Compound, Symmetry, Case, Method, Remark, Result
Nb in place of Hf at the 180° domain wall on (010) in polar orthorhombic (Pca21) HfO2, -, "with the tetragonal pattern kept and the polar layers in register, charge +1, defect at (0, 0, 0) of the non-polar parent's cell, one defect per 53 Å² of wall", HSE06 on r²SCAN+rVV10 geometries, "not checked against measurements; uncorrected for its images' field, which can attract the wall", binding energy to the wall (positive if they attract) 0.253 eV; size of its energy difference between the two domains 0.001 eV
"sphalerite-type GaN with Sr and Zr occupying 8.33% and 8.33% of the cation sublattice, respectively", -, "cell and ions relaxed to zero stress, single Ga40Sr4Zr4N48 SQS cell", r²SCAN+rVV10, -, effective coordination number of N 3.7; mean bond length of N 1.969 Å
unimolecular decomposition of ZnCl(NSi2H6)(g) to Zn(NSi2H6)(g) and Cl(g), -, -, CCSD(T)//ωB97X-D3(BJ), not checked against measurements, bond dissociation energy at 0 K 4.58 eV
gaseous SiCl3(NSi2H6), -, name: trichloro(disilylamino)silane, ωB97M-V//ωB97X-D3(BJ), -, Cl 3p share of the extra electron's orbital in the relaxed anion 36 %; Si 3p share of the extra electron's orbital in the relaxed anion 28 %; Si 3s share of the extra electron's orbital in the relaxed anion 27 %; share of the extra electron's orbital in the relaxed anion that lies outside the free atoms' occupied shells 4 %; root-mean-square radius of the extra electron's orbital in the relaxed anion 2.1 Å
HfF4 (amorphous), -, "ligand transfer F* + SiCl2(CH3)2 → Cl* + SiFCl(CH3)2, which hands Cl to a top Hf atom (originally bonded to 6 F), 1.39 nm² supercell", rev-vdW-DF2//r²SCAN+rVV10, not checked against measurements; one site of one small amorphous model, "adsorption energy before reaction (negative if bound) -0.65 eV; reaction energy (from the separated reactants to the separated products) -0.21 eV; reaction energy (from the separated reactants to the adsorbed products, before desorption) -0.74 eV; desorption energy of the gaseous product 0.53 eV"
single Mo adatom on Mo(110) with a 3:1 Mo:Sn mixed surface layer, -, -, RPBE, not checked against measurements; the added element's arrangement is assumed, hopping diffusion barrier in the easiest direction 1.510 eV; barrier for exchange with a surface atom 1.857 eV
Ir, No. 225, "suspended (111)-oriented film, 0.44 nm in thickness,, 2 ML thick", PBEsol on rescaled r²SCAN geometries, this method missed its lab check on elements' work functions, work function 5.54 eV
"HfO2 in the tetragonal P42/nmc structure with Be replacing 3.12% of the cations, charge-balanced by vacancies on 1.56% of the O sites", -, "cell and ions relaxed to zero stress, single Hf31BeO63 SQS cell", DFT (LDA), "the same calculation in r2SCAN+rVV10 missed its lab check; the tetragonal cell is distorted, and is tetragonal only on average", energy relative to the polar Pca21 phase 18.5 meV per formula unit
"In-Ga-Zn oxide (amorphous, 2:1:2 metal atomic ratio)", -, "O atom (neighbours Ga at 1.86 Å (which has 5 O), Ga at 1.91 Å (5 O), In at 2.15 Å (5 O)), defect-free quenched configuration #1, spectral broadening 1 eV, measured ZnO peak used as the energy calibration standard", r²SCAN with half a core hole, not checked against measurements; a learned potential made the glass, peak cross-section of the O K-edge absorption (1st of 3 peaks) 1.15 Mb; peak cross-section of the O K-edge absorption (2nd of 3 peaks) 0.98 Mb; peak cross-section of the O K-edge absorption (3rd of 3 peaks) 0.92 Mb
junction of amorphous HfO2 and amorphous SiO2 between TiN(001) slabs with its oxygen content raised by 1.7 atoms per square nanometer, -, O atom (bonded to 1 Al at 1.86 Å and 2 Hf at 2.07 to 2.09 Å; bonded to the added Al; 1.9 Å into the amorphous HfO2 from the electrode's outer plane) at Al on Ti's site (in the electrode's outer plane against the amorphous HfO2) in a stack, PBEsol ΔSCF on r²SCAN geometries, atoms' shifts narrowly missed their lab check; one small model of the interface; the oxide's binding energies are probably too high, "core-level O 1s binding energy (from the Fermi level, calibrated to one measured line) 530.77 eV"
low-density a-InGaZnO4 (ρ = 4.75 g/cm³), -, "O atom (neighbours Ga at 1.82 Å (which has 4 O), In at 2.14 Å (4 O), In at 2.15 Å (5 O); 2.72 Å from the defect) at an O vacancy (charge +1; the missing O was bonded to 1 In, 1 Ga and 1 Zn; nearest metals In at 1.7 Å, Zn at 1.9 Å, Ga at 2.7 Å, Zn at 2.9 Å and Zn at 3.6 Å)", LAK on r²SCAN geometries, not checked against measurements; a learned potential made the glass; this form is never the stable one in HSE06, isotropic ¹⁷O hyperfine coupling -95.0 MHz; principal ¹⁷O hyperfine value (smallest in size) -85.0 MHz; principal ¹⁷O hyperfine value (middle in size) -86.0 MHz; principal ¹⁷O hyperfine value (largest in size) -115 MHz
an O vacancy with added S near the interface of amorphous HfO2 on amorphous InGaZn4O7, -, 0.2 Å into the amorphous HfO2 from interface 1, DFT-HSE06, one site in one model, "net spin moment (charge state +3) 1 μB; length of the S atom's shortest bond, to O (charge state +3) 1.574 Å; intrinsic atomic orbital (IAO) charge of the S atom (charge state +3) 0.40 e; largest Hirshfeld spin of one atom, on S (charge state +3) 0.54 μB"
polar orthorhombic (Pca21) HfO2 with Si on 3.12% of the cation sites and Ti on 3.12% of the cation sites, -, "stress-free, one quasi-random Hf30SiTiO64 cell, single domain, axis 1 the long one and 3 along the polarization as counted from fluorite", DFT-PBEsol, not checked against measurements, piezoelectric constant e33 -1.68 C/m²; piezoelectric constant e31 -2.67 C/m²; piezoelectric constant e32 -1.80 C/m²; piezoelectric constant e15 -0.60 C/m²; piezoelectric constant e24 0.96 C/m²
wurtzite AlN, -, "carbon atom occupying a nitrogen lattice site adjacent to a germanium atom occupying an aluminum lattice site, charge +1, Cs symmetry, atom: the defect's C, with 1 Ge and 3 Al as neighbours", DFT-r2SCAN, -, "on-site force constant (stiffest axis, with all other atoms held) 25.5 eV/Å²; on-site force constant (middle axis, with all other atoms held) 16.4 eV/Å²; on-site force constant (softest axis, with all other atoms held) 12.7 eV/Å²"
β-Si3N4(0001) with 6.0 NH2 and 6.0 NH per nm², -, "N atom (in C2H11AlHfN3; bonded to 2 H and Hf; accepting an H bond from N) of the adsorbed product of the step Hf-N-H* + AlMe3 → Hf-N-AlMe2* + CH4 (earlier: HfCl4 binds at N-H and loses Cl as HCl, then NH3 replaces the grafted group's Cl with NH2, releasing HCl (three times)), coverage 0.67 per nm²", r²SCAN on r²SCAN+rVV10 geometries, the product may have lower forms, "Bader charge of N (ground state) -1.37 e; Bader charge of N (with the core hole, counting its charge) -1.25 e; adsorbate's gain of Bader electrons with the core hole (which overstates the charge transfer) 0.19"
wurtzite GaN doped with 16.7% Er on the cation sites, -, "cell and ions relaxed to zero stress, single Ga40Er8N48 SQS cell", r²SCAN+rVV10, this method missed its lab check, optical permittivity perpendicular to c 5.72; optical permittivity along c 5.84
NiAl, No. 221, "suspended (100)-oriented film, 0.72 nm in thickness,, 5 atomic layers, Al-terminated on both sides, ordered N adlayer of 6.1 atoms/nm² on the top surface, T = 300 K, transport along [011]", PBEsol on rescaled r²SCAN geometries, not checked against measurements, ballistic conductance per width (Fermi level shifted by -0.2 eV) 8.12 G₀/nm; ballistic conductance per width (Fermi level shifted by -0.1 eV) 7.60 G₀/nm; ballistic conductance per width (Fermi level shifted by +0.1 eV) 7.94 G₀/nm; ballistic conductance per width (Fermi level shifted by +0.2 eV) 7.96 G₀/nm
monoclinic ZrO2, -, "tellurium atom occupying an oxygen lattice site, O site type: 3 × Zr at mean 2.09 Å, spin polarization 1 μB at q = +3 and 0 μB at q = +2, metastable minimum used for q = +3", DD-r²SCAN, it has rearranged away from the named sites; one charge is never the lowest (negative U); such values missed their lab check, emission width at 0 K (electron capture at charge +3) 0.52 eV
amorphous In-Y-O (In:Y = 5:1), -, -, DD-PBE0, a learned potential made the glass; not checked against measurements; larger cells give narrower gaps, theoretical gap with tail states 3.14 eV
Ta(NH)Br4* dissociation into TaBr4* + NH* on the nitrogen-terminated (10-11) surface of ε-TaN, -, -, RPBE//rev-vdW-DF2, "the barrier may be too low, as DFT didn't follow the whole path", activation barrier from the adsorbed reactant 0.86 eV
"In-Ga-Zn oxide (amorphous, 4:1:1 metal atomic ratio)", -, "In atom (bonded to 5 O; 3.33 Å from the defect) at interstitial H (charge +1; as a hydroxyl; nearest metals Ga at 2.4 Å, In at 2.7 Å, In at 2.7 Å, Ga at 2.9 Å and Ga at 3.1 Å)", DFT-r2SCAN, "not checked against measurements; a learned potential made the glass; without the cell's charged background, about 0.2 eV higher per unit of positive charge; with the core hole its sign may differ", initial-state In 1s binding-energy shift (relative to its element's mean in the defect-free film) 0.28 eV; initial-state In 1s binding-energy shift (relative to the same atom without the defect) 0.02 eV
the gas-phase dissociation GaH(OiPr)⁻ → Ga(OiPr) + H⁻, -, -, ωB97M-V//ωB97X-D3(BJ), not checked against measurements, dissociation energy at 0 K 1.83 eV
gaseous Mn(MeCp)(CO)3, -, name: tricarbonyl(methylcyclopentadienyl)manganese, B2GP-PLYP-D3(BJ)//ωB97X-D3(BJ), not checked against measurements; the double hybrid and the other functionals disagree; spin-contaminated; a structure keeps a stray imaginary mode; the ion is at best metastable; a dipole-bound anion wouldn't show in this basis, adiabatic electron affinity -1.41 eV
gas-phase reaction Zn(iPr)Cl → ZnHCl + propene, -, -, PBE0-D3(BJ), not checked against measurements, activation enthalpy at 298 K (one step) 213.3 kJ/mol; activation entropy at 298 K and 1 bar (one step) 2 J/(mol K)
"Si(111), with one H on each top Si atom", -, "etch step (*Si)SiH2(OH) + H2O(g) → *SiH + SiH2(OH)2(g) (H2O breaking the last Si-Si back bond), 1.15 nm² cell", HSE06-D3(BJ)//r²SCAN+rVV10, "its k-points omit Γ, so the gap may be too wide", "theoretical gap of the thin slab with its surface states (before the step) 1.85 eV; highest occupied level of the slab (before the step, relative to vacuum) -5.49 eV; lowest unoccupied level of the slab (before the step, relative to vacuum) -3.64 eV; theoretical gap of the thin slab with its surface states (at the transition state) 1.84 eV; theoretical gap of the thin slab with its surface states (after the step, with any gaseous product gone) 1.85 eV; highest occupied level of the slab (after the step, with any gaseous product gone, relative to vacuum) -5.27 eV"
Ta3B4, No. 71, "structure optimized with r2SCAN, axes chosen so that c > b > a", HSE06 + Boltzmann transport with a constant mean free path, the same calculation in r2SCAN missed its lab check, apparent carrier density from the size of the mean Hall coefficient at 295 K 5.51 ×10²² cm⁻³; Hall mobility at 295 K per nm of mean free path 1.05 cm²/(V s)
AlF3(s), R-3c, etch reaction AlF3(s) + NMe3(g) → AlF3(NMe3)(g), HSE06-D3(BJ)//r²SCAN+rVV10, only r2SCAN+rVV10 has a lab check's verdict, overall reaction energy per atom removed 1.13 eV
the reaction chain-C6* → CCCCC* + C* on Al/Ir-terminated IrAl(110), -, chain-C6: a chain of bare carbon atoms, harmonic transition-state theory on RPBE//rev-vdW-DF2, -, "log10 of the forward rate constant in s⁻¹ (200 °C) -8.3; log10 of the forward rate constant in s⁻¹ (300 °C) -4.6; log10 of the forward rate constant in s⁻¹ (400 °C) -2.1; log10 of the backward rate constant in s⁻¹ (300 °C, per site at unit coverages) 3.4"
amorphous Ga-Zn-O with Ga:Zn = 5:1, -, "Ga atom (neighbours O at 1.90, 1.91 and 1.94 Å; H at 1.88 Å; nearest metal Zn at 2.77 Å; 1.88 Å from the defect) with the most spin in its sphere at an O vacancy holding one H (charge 0; as H on metal; the missing O was bonded to 3 Ga; nearest metals Ga at 1.8 Å, Ga at 1.9 Å, Ga at 2.8 Å, Ga at 2.9 Å and Zn at 3.4 Å)", LAK on r²SCAN geometries, a learned potential made the glass; the structure isn't a minimum in HSE06; this form is never the stable one in HSE06, net s spin on the atom (in its PAW sphere) 0.098 electrons; net p spin on the atom (in its PAW sphere) 0.082 electrons; net d spin on the atom (in its PAW sphere) 0.006 electrons
"(In, Ta) co-doped monoclinic ZrO2 (P21/c) with 6.25% In and 6.25% Ta on the cation sites", -, "cell and ions relaxed to zero stress, single Zr28In2Ta2O64 SQS cell", DFT-PBEsol, not checked against measurements, energy relative to the polar Pca21 phase -45.7 meV per formula unit
C diffusion along the coincidence interface of Rh(111) with Si-terminated 3C-SiC(111), -, "commensurate 4:3 interface supercell, rotated 30°, SiC strained 0.7%/0.7%", RPBE, the same calculation in r2SCAN missed its lab check; an idealized interface, segregation energy from its most stable site in bulk Rh (negative if bound) -0.37 eV
single Ir atom on freestanding 1T-TiS2 monolayer with two S vacancies at nearest sites on opposite faces, -, -, RPBE on r²SCAN+rVV10 geometries, the same calculation in r2SCAN+rVV10 missed its lab check; includes a lasting relaxation of the sheet; the empty opening is metastable, "binding energy (at its deepest site, against the free atom, positive if bound) 5.51 eV; energy relative to the free atom (at the transition state for passing through) -4.34 eV; energy relative to an adatom on the pristine sheet (at its deepest site) -0.80 eV; energy relative to an adatom on the pristine sheet (at the transition state for passing through) 0.36 eV"